Computed values

| compound | symmetry | system | theory | result |
|---|---|---|---|---|
| L12 CrPt3 | Pm-3m | Mg substituting for Cr, 1 in 8 | r2SCAN | average DOS within approximately ±0.4 eV of the Fermi level 1.078 states/eV per atom; spin polarization ratio near the Fermi energy 45.41 %; net spin magnetic moment per cell 20.85 μB; largest atomic spin magnetic moment 3.175 μB |
| FeCo4Ni3 | Pm | - | BEEF-vdW | average DOS within approximately ±0.4 eV of the Fermi level 1.085 states/eV per atom; spin polarization ratio near the Fermi energy -70.23 %; largest atomic spin magnetic moment 2.610 μB |